Calculated properties

Compound, Space group, Case, Functional, Result, lab value
GaF3, Pm-3m, (110) surface, r²SCAN, ionization potential (IP) 10.57 eV, -
Pd13MgCa2Si2, P4mm, -, r²SCAN, total magnetic moment per atom 0.00 Bohr magnetons per atom, -
TiTaVCo3Ge2Bi(010) surface, Cm, treated as non-magnetic, r²SCAN, WF 4.27 eV, -
Ga12SbAs4P7, Cm, -, r²SCAN+rVV10, ΔE_f -0.43 eV per atom, -
Mg2Ba2Sb2Te, R-3m, -, r²SCAN+rVV10, ΔE_f -1.28 eV per atom, -
ikunolite (Bi4S3), R-3m, -, r²SCAN+rVV10, total magnetic moment per atom 0.00 Bohr magnetons per atom, -
WS2, P31m, -, r²SCAN+D4, modulus of rigidity 34 GPa; Young's modulus (Y) 83 GPa, WS2 (P63/mmc): Young's modulus = 302.4 GPa (monolayer)
YLaS4, P2_1, -, G0W0 with spin-orbit coupling, calculated energy gap 1.25 eV, -